First-principles data

formula  symmetry  system  method  result
monoclinic InTlCo₃O₈  Cm  -  DFT-r2SCAN  mean distance from In to its 6 nearest neighbours 2.199 Å; mean distance from Tl to its 6 nearest neighbours 2.262 Å
rhombohedral Ti₄Zr₃N₇  R3̄m  vanadium atom occupying a zirconium lattice site (site 2 of 2), dopant: V, 11.1%  DFT-r2SCAN  lattice constant a 3.095 Å; lattice constant c 53.06 Å; mean distance from the doped site to its 6 nearest neighbours 2.199 Å; change in volume per atom -1.062 %
cubic GaCo₃C  Pm3̄m  sulfur atom occupying a carbon lattice site, substitution level 1/7  DFT-PBEsol  density of states within about 0.4 eV of the Fermi level 0.855 states/eV per atom
delta3-MoN  -  lanthanum atom occupying a molybdenum lattice site (site 1 of 2), substitution level 1/16  PET-OMat-S (machine-learned potential)  substitution energy 1.79 eV
tetragonal Ta₃B₂  P4/mbm  selenium atom occupying a boron lattice site, substitution level 1/12  DFT-PBEsol  substitution energy 2.15 eV
PtPd3Te8  P-3m1  S substituting for Te (site 4 of 4), 4.17% S  DFT-r2SCAN  lattice constant a 4.038 Å; lattice constant c 21.23 Å; mean distance from the doped site to its 3 nearest neighbours 2.506 Å; change in volume per atom -0.684 %
trigonal Ga₂Mo₃TiC₂  P3m1  -  DFT-r2SCAN  density of states within about 0.2 eV of the Fermi level 0.421 states/eV per atom
Ti3SiO  Cmcm  (110) surface, 11.9 Å film  DFT (LDA)  computed band gap 0.00 eV
trigonal Cd₂NaCsSb₂  P3̄m1  -  r2SCAN-L  computed band gap 0.00 eV
monoclinic HfCu₂S₂Se  C2/m  -  DFT-HSE06  lattice constant a 18.78 Å; lattice constant b 3.799 Å; lattice constant c 6.877 Å; density 6.119 g/cm³; mean distance to the nearest neighbour 2.340 Å; β of the conventional cell 96.91 °
orthorhombic Mn₅Cr  Amm2  -  MEAM (force field)  volume 12.4 Å³ per atom
orthorhombic ZnCaPbS₃  Cmcm  -  LDA (VWN)  computed band gap 1.91 eV